Calculated properties

We ran DFT (r2SCAN) on 4H-SiC (P63mc) with Tl on 2.78% of the C sites (1.3×10²¹ cm⁻³) (periodic array of neutral dopants, site beside 4 Si (hexagonal), at the undoped r2SCAN lattice, site symmetry 3m, no spin-orbit coupling) (remark: not checked against measurements; another form is close in energy, and other methods may prefer it) and found that its computed centroid of the lowest majority-spin in-gap impurity band above the VBM is 1.17 eV, its computed bottom of the lowest majority-spin dopant-induced band in the gap, with respect to the VBM is 1.00 eV, its computed majority-spin lowest impurity band in the gap, top above the valence band maximum is 1.25 eV, its occupation of the lowest majority-spin impurity-derived band between the VBM and CBM is 100 %, its Tl weight of the lowest majority-spin impurity band in the band gap is 32 % and its Tl-neighbor share of the lowest majority-spin in-gap impurity band is 27 %.
We ran TASK on r²SCAN geometries on bulk GaN (P63mc) in which tin occupies 6.25% of the nitrogen positions (impurity density 2.7×10²¹ cm⁻³) (periodic neutral impurities, r2SCAN lattice of the undoped host, spin-orbit coupling neglected) (remark: not checked against measurements) and found that its computed centroid of the lowest majority-spin in-gap impurity band above the VBM is 0.91 eV, its computed bottom of the lowest majority-spin dopant-induced band in the gap, with respect to the VBM is 0.25 eV, its computed majority-spin lowest impurity band in the gap, top above the valence band maximum is 1.29 eV, its occupation of the lowest majority-spin impurity-derived band between the VBM and CBM is 100 %, its Sn weight of the lowest majority-spin impurity band in the band gap is 35 % and its Sn-neighbor share of the lowest majority-spin in-gap impurity band is 30 %.